r²SCAN on r²SCAN+rVV10 geometries gives a free-standing (110) film of 4 cation layers cut from rutile (P42/mnm) TiO2 (at -2% biaxial strain, bare) (remark: not checked against measurements; these methods wrongly put other TiO2 phases below rutile) an energy relative to the bulk rutile (P42/mnm) phase without strain of 204.8 meV per cation and an energy of the equally strained crystal that it was cut from relative to the bulk rutile (P42/mnm) phase without strain of 60.1 meV per cation.